Calculated properties

amorphous In-Zn mixed oxide with a molar In-to-Zn ratio of 1:2, O atom (bonded to 2 In and 3 Zn; 3.35 Å from the defect) at an O vacancy (charge +2; the missing O was bonded to 3 In and 2 Zn; nearest metals Zn at 2.2 Å, In at 2.4 Å, In at 2.4 Å, Zn at 2.4 Å and In at 2.6 Å) | HSE06 on r2SCAN geometries (remark: such values missed their lab check; a learned potential made the glass) | ¹⁷O quadrupole coupling constant (C_Q) 2.23 MHz
amorphous InGaZnO4 (cooled at 3 K/ps), O atom (bonded to 2 In and 1 Ga; to 1 In, 2 Ga and 1 Zn without the defect; 1.65 Å from the defect) at an O vacancy (charge +2; the missing O was bonded to 3 In; nearest metals In at 1.9 Å, In at 2.3 Å, In at 2.3 Å, Ga at 3.0 Å and Ga at 3.5 Å) | LAK on r2SCAN geometries (remark: such values missed their lab check; a learned potential made the glass) | ¹⁷O quadrupole coupling constant (C_Q) 5.64 MHz
non-crystalline In2O3, O atom (bonded to 4 In; 3.96 Å from the defect) at an O vacancy (charge +2; the missing O was bonded to 4 In; nearest metals In at 1.9 Å, In at 2.3 Å, In at 2.6 Å, In at 2.8 Å and In at 3.0 Å) | LAK on r2SCAN geometries (remark: such values missed their lab check; a learned potential made the glass) | ¹⁷O quadrupole coupling constant (C_Q) 1.09 MHz
amorphous oxide with a metal composition of In:Ga:Zn = 2:2:1, O atom (bonded to 2 Ga and 1 Zn at 1.87 to 2.10 Å), melt-quench model no. 2, without defects | LAK on r2SCAN geometries (remark: such values missed their lab check; a learned potential made the glass) | ¹⁷O quadrupole coupling constant (C_Q) 4.67 MHz
amorphous In-Ga-Zn oxide (In:Ga:Zn = 5:1:6), O atom (bonded to 1 In, 1 Ga and 1 Zn at 1.81 to 2.08 Å), defect-free, quenched sample 4 | HSE06 on r2SCAN geometries (remark: such values missed their lab check; a learned potential made the glass) | ¹⁷O quadrupole coupling constant (C_Q) 5.48 MHz
amorphous oxide with a metal composition of In:Ga:Zn = 2:3:1, O atom (of a hydroxyl; neighbours Zn at 2.02 Å (which has 5 O), In at 2.29 Å (5 O), In at 2.34 Å (4 O); H at 0.985 Å; 0.99 Å from the defect) at interstitial H (charge -1; as a hydroxyl; nearest metals Zn at 2.4 Å, In at 2.5 Å, In at 2.5 Å, In at 2.6 Å and In at 2.9 Å) | DFT (r2SCAN) (remark: such values missed their lab check; a learned potential made the glass; metals trap two of the electrons, and in HSE06 such forms are almost never as stable as charge +1; includes a lasting rearrangement of the glass) | ¹⁷O quadrupole coupling constant (C_Q) -4.89 MHz | EFG asymmetry parameter η 0.53
amorphous oxide with a metal composition of In:Ga:Zn = 4:2:3, O atom (bonded to 1 In, 1 Ga and 2 Zn at 1.90 to 2.14 Å), melt-quench model no. 3, without defects | DFT (r2SCAN) (remark: such values missed their lab check; a learned potential made the glass) | ¹⁷O quadrupole coupling constant (C_Q) 1.45 MHz | EFG asymmetry parameter η 0.23
amorphous In-Zn mixed oxide with a molar In-to-Zn ratio of 1:3, O atom (bonded to 2 In and 2 Zn; 2.10 Å from the defect) at interstitial H (charge +1; as a hydroxyl; nearest metals Zn at 2.2 Å, Zn at 2.3 Å, In at 2.7 Å, In at 2.8 Å and Zn at 2.9 Å) | HSE06 on r2SCAN geometries (remark: such values missed their lab check; a learned potential made the glass) | ¹⁷O quadrupole coupling constant (C_Q) 3.35 MHz
amorphous oxide with a metal composition of In:Ga:Zn = 1:3:2, O atom (bonded to 1 In and 3 Zn; 3.33 Å from the defect) at an O vacancy (charge +2; the missing O was bonded to 2 In, 1 Ga and 1 Zn; nearest metals Ga at 2.1 Å, In at 2.3 Å, Zn at 2.5 Å, In at 2.7 Å and Ga at 3.6 Å) | LAK on r2SCAN geometries (remark: such values missed their lab check; a learned potential made the glass; includes a lasting rearrangement of the glass; the sign means little, as η is near 1) | ¹⁷O quadrupole coupling constant (C_Q) -1.69 MHz
amorphous oxide with a metal composition of In:Ga:Zn = 1:1:4, O atom (bonded to 1 In and 3 Zn at 2.00 to 2.23 Å), melt-quench model no. 1, without defects | LAK on r2SCAN geometries (remark: such values missed their lab check; a learned potential made the glass) | ¹⁷O quadrupole coupling constant (C_Q) 3.28 MHz
amorphous oxide with a metal composition of In:Ga:Zn = 2:1:1, O atom (bonded to 2 In and 1 Zn; 1.97 Å from the defect) at interstitial H (charge -1; as a hydroxyl; nearest metals Ga at 2.4 Å, In at 2.7 Å, In at 2.9 Å, Zn at 2.9 Å and In at 3.1 Å) | LAK on r2SCAN geometries (remark: such values missed their lab check; a learned potential made the glass; the structure isn't a minimum in HSE06; it may ionize in a larger cell; metals trap two of the electrons, and in HSE06 such forms are almost never as stable as charge +1; includes a lasting rearrangement of the glass) | ¹⁷O quadrupole coupling constant (C_Q) 4.31 MHz
amorphous Ga-Zn oxide (Ga:Zn = 2:1), O atom (bonded to 2 Ga and 1 Zn; 2.76 Å from the defect) (the higher in coupling of 2 such) at an O vacancy (charge 0; the missing O was bonded to 2 Ga and 2 Zn; nearest metals Ga at 1.4 Å, Ga at 1.6 Å, Zn at 2.1 Å, Zn at 2.6 Å and Ga at 3.4 Å) | HSE06 on r2SCAN geometries (remark: such values missed their lab check; a learned potential made the glass) | ¹⁷O quadrupole coupling constant (C_Q) 6.47 MHz
amorphous oxide with a metal composition of In:Ga:Zn = 1:1:2, O atom (bonded to 2 Ga and 1 Zn; to 1 In and 2 Ga without the defect; 2.55 Å from the defect) at interstitial H (charge +1; as a hydroxyl; nearest metals In at 2.5 Å, In at 2.6 Å, Zn at 2.7 Å, In at 2.8 Å and Zn at 2.8 Å) | LAK on r2SCAN geometries (remark: such values missed their lab check; a learned potential made the glass) | ¹⁷O quadrupole coupling constant (C_Q) -3.91 MHz
amorphous In-Ga-Zn oxide (In:Ga:Zn = 3:1:2), O atom (bonded to 3 In and 1 Ga; 3.04 Å from the defect) at interstitial H (charge -1; as H on metal; nearest metals In at 1.8 Å, Zn at 1.8 Å, In at 2.8 Å, Zn at 2.8 Å and Zn at 3.0 Å) | LAK on r2SCAN geometries (remark: such values missed their lab check; a learned potential made the glass; usually not the lowest form at this charge; includes a lasting rearrangement of the glass) | ¹⁷O quadrupole coupling constant (C_Q) 3.28 MHz
amorphous oxide with a metal composition of In:Ga:Zn = 3:1:1, O atom (bonded to 3 In and 1 Ga; 3.78 Å from the defect) at an O vacancy holding one H (charge -1; as H on metal; the missing O was bonded to 2 In and 1 Zn; nearest metals In at 1.6 Å, In at 2.1 Å, In at 2.2 Å, Zn at 2.6 Å and Zn at 3.1 Å) | DFT (r2SCAN) (remark: such values missed their lab check; a learned potential made the glass; it may ionize in a larger cell; metals trap two of the electrons, and in HSE06 such forms are almost never as stable as charge +1; the sign means little, as η is near 1) | ¹⁷O quadrupole coupling constant (C_Q) -2.57 MHz | EFG asymmetry parameter η 0.99
amorphous In-Zn mixed oxide with a molar In-to-Zn ratio of 1:1, O atom (bonded to 3 In and 1 Zn at 1.97 to 2.22 Å), melt-quench model no. 3, without defects | LAK on r2SCAN geometries (remark: such values missed their lab check; a learned potential made the glass) | ¹⁷O quadrupole coupling constant (C_Q) -1.80 MHz
amorphous In-Ga-Zn oxide (In:Ga:Zn = 5:1:3), O atom (bonded to 3 In and 1 Ga at 1.86 to 2.39 Å), defect-free, quenched sample 3 | DFT (r2SCAN) (remark: such values missed their lab check; a learned potential made the glass) | ¹⁷O quadrupole coupling constant (C_Q) 2.06 MHz | EFG asymmetry parameter η 0.32
amorphous oxide with a metal composition of In:Ga:Zn = 4:1:1, O atom (bonded to 3 In; 2.26 Å from the defect) at an O vacancy (charge +2; the missing O was bonded to 3 In and 1 Zn; nearest metals In at 2.4 Å, In at 2.4 Å, In at 2.5 Å, Zn at 2.5 Å and Zn at 3.2 Å) | LAK on r2SCAN geometries (remark: such values missed their lab check; a learned potential made the glass) | ¹⁷O quadrupole coupling constant (C_Q) 4.08 MHz